FeCo2Pt2Pd3 [P4/nmm], 2 + 2 superlattice by DFT (PBEsol) => crystallographic density Dx 13.70 g cm⁻³, mean nearest-neighbor separation 2.593 angstrom, a 3.788 angstrom, cell parameter along the c axis 14.93 angstrom, mean separation ⟨d⟩ between platinum and its 12 closest neighbors 2.727 angstrom, mean separation ⟨d⟩ between cobalt and its 12 closest neighbors 2.606 angstrom
CaNiSnGe2 [I4mm] by r2SCAN meta-GGA => crystallographic density Dx 6.018 g cm⁻³, mean nearest-neighbor separation 2.572 angstrom, a 4.425 angstrom, cell parameter along the c axis 10.23 angstrom, mean separation ⟨d⟩ between calcium and its 17 closest neighbors 3.389 angstrom